| formula | space group | system | functional | remark | result | experiment |
|---|---|---|---|---|---|---|
| Ga3VO7 | R3m, no. 160 | temperature: 300 | HSE06 hybrid DFT | - | lattice thermal conductivity in its best direction at 300 K by the Boltzmann equation in HSE06 5.11 W/(m K); mean lattice thermal conductivity with one isotope of each element at 300 K by the Boltzmann equation in HSE06 4.96 W/(m K); share of the heat-carrying phonons' scattering that is by four-phonon collisions at 300 K by the Boltzmann equation in HSE06 29.0 %; free path beyond which half of the heat is carried at 300 K by the Boltzmann equation in HSE06 27.4 nm; lattice thermal conductivity along a at 300 K by the Boltzmann equation in HSE06 5.11 W/(m K); lattice thermal conductivity along b at 300 K by the Boltzmann equation in HSE06 5.11 W/(m K) | - |
| MgAlO(BO3) | Pnma | - | HSE06 hybrid DFT | - | lattice thermal conductivity in its best direction at 300 K by the Boltzmann equation in HSE06 14.48 W/(m K) | - |
| brownmillerite-type dicalcium aluminate | - | - | HSE06 hybrid DFT | - | lattice thermal conductivity in its best direction at 300 K by the Boltzmann equation in HSE06 6.07 W/(m K) | - |
| PbCd2O4 | Imma | - | HSE06 hybrid DFT | - | lattice thermal conductivity in its best direction at 300 K by the Boltzmann equation in HSE06 10.67 W/(m K) | - |
| SnB4O7 | Pmn21 | temperature: 300 | HSE06 hybrid DFT | - | lattice thermal conductivity in its best direction at 300 K by the Boltzmann equation in HSE06 8.03 W/(m K); mean lattice thermal conductivity with one isotope of each element at 300 K by the Boltzmann equation in HSE06 6.97 W/(m K); share of the heat-carrying phonons' scattering that is by four-phonon collisions at 300 K by the Boltzmann equation in HSE06 8.0 %; free path beyond which half of the heat is carried at 300 K by the Boltzmann equation in HSE06 6.9 nm; lattice thermal conductivity along a at 300 K by the Boltzmann equation in HSE06 4.25 W/(m K); lattice thermal conductivity along b at 300 K by the Boltzmann equation in HSE06 8.03 W/(m K) | - |
| rock salt scandium arsenide | Fm-3m, no. 225 | temperature: 300, grain: 20 | HSE06 hybrid DFT | without scattering by electrons; metallic, and in good metals electrons carry most of the heat; the lattice part leaves out scattering by electrons, so may be too high | lattice thermal conductivity in its best direction at 300 K by the Boltzmann equation in HSE06 40.79 W/(m K); mean lattice thermal conductivity with one isotope of each element at 300 K by the Boltzmann equation in HSE06 40.79 W/(m K); lattice thermal conductivity along a at 300 K by the Boltzmann equation in HSE06 40.79 W/(m K); lattice thermal conductivity along b at 300 K by the Boltzmann equation in HSE06 40.79 W/(m K); lattice thermal conductivity along c at 300 K by the Boltzmann equation in HSE06 40.79 W/(m K) | - |
| Zn2TeS | I-42d, no. 122 | temperature: 300 | HSE06 hybrid DFT | - | lattice thermal conductivity in its best direction at 300 K by the Boltzmann equation in HSE06 13.94 W/(m K); mean lattice thermal conductivity with one isotope of each element at 300 K by the Boltzmann equation in HSE06 14.51 W/(m K); share of the heat-carrying phonons' scattering that is by four-phonon collisions in HSE06 at 300 K 18.1 %; free path beyond which half of the heat is carried at 300 K by the Boltzmann equation in HSE06 210.1 nm; lattice thermal conductivity along a at 300 K by the Boltzmann equation in HSE06 13.48 W/(m K); lattice thermal conductivity along b at 300 K by the Boltzmann equation in HSE06 13.48 W/(m K) | - |
| La2ZnO4 | Pnma, no. 62 | - | HSE06 hybrid DFT | - | lattice thermal conductivity in its best direction at 300 K by the Boltzmann equation in HSE06 4.33 W/(m K) | - |
| Mg4TiN4 | P-1 | - | HSE06 hybrid DFT | - | lattice thermal conductivity in its best direction at 300 K by the Boltzmann equation in HSE06 14.50 W/(m K); rise in the lattice thermal conductivity in HSE06 at 300 K with one isotope of each element 2.28 % | - |
| YSc(BO3)2 | R-3 | temperature: 300 | HSE06 hybrid DFT | - | lattice thermal conductivity in its best direction at 300 K by the Boltzmann equation in HSE06 10.11 W/(m K); mean lattice thermal conductivity with one isotope of each element at 300 K by the Boltzmann equation in HSE06 9.69 W/(m K); share of the heat-carrying phonons' scattering that is by four-phonon collisions at 300 K by the Boltzmann equation in HSE06 4.7 %; free path beyond which half of the heat is carried at 300 K by the Boltzmann equation in HSE06 37.5 nm; lattice thermal conductivity along a at 300 K by the Boltzmann equation in HSE06 10.11 W/(m K); lattice thermal conductivity along b at 300 K by the Boltzmann equation in HSE06 10.11 W/(m K) | - |
| La2W2O9 | P-1 | - | HSE06 hybrid DFT | - | lattice thermal conductivity in its best direction at 300 K by the Boltzmann equation in HSE06 2.51 W/(m K) | - |
| calcium ferrite-type CaAl2O4 | Pnma | - | HSE06 hybrid DFT | - | lattice thermal conductivity in its best direction at 300 K by the Boltzmann equation in HSE06 21.48 W/(m K); rise in the lattice thermal conductivity in HSE06 at 300 K with one isotope of each element 1.08 % | - |
| Ti3GeO8 | C222, no. 21 | - | HSE06 hybrid DFT | - | lattice thermal conductivity in its best direction at 300 K by the Boltzmann equation in HSE06 13.18 W/(m K) | - |
| Cu2CdSiSe2S2 | C2 | - | HSE06 hybrid DFT | - | lattice thermal conductivity in its best direction at 300 K by the Boltzmann equation in HSE06 3.73 W/(m K) | - |
| CdGa10O16 | R3m, no. 160 | - | HSE06 hybrid DFT | - | lattice thermal conductivity in its best direction at 300 K by the Boltzmann equation in HSE06 8.17 W/(m K); rise in the lattice thermal conductivity in HSE06 at 300 K with one isotope of each element 0.71 % | - |
| boron subphosphide | R-3m, no. 166 | temperature: 300, grain: 100 | HSE06 hybrid DFT | - | lattice thermal conductivity in its best direction at 300 K by the Boltzmann equation in HSE06 229.01 W/(m K); mean lattice thermal conductivity with one isotope of each element at 300 K by the Boltzmann equation in HSE06 251.15 W/(m K); share of the heat-carrying phonons' scattering that is by four-phonon collisions at 300 K by the Boltzmann equation in HSE06 1.0 %; free path beyond which half of the heat is carried at 300 K by the Boltzmann equation in HSE06 599.9 nm; lattice thermal conductivity along a at 300 K by the Boltzmann equation in HSE06 229.01 W/(m K); lattice thermal conductivity along b at 300 K by the Boltzmann equation in HSE06 229.01 W/(m K) | thermal conductivity 0.38 W/(cm K) (polycrystal, 298 K, impure oligocrystalline sample) |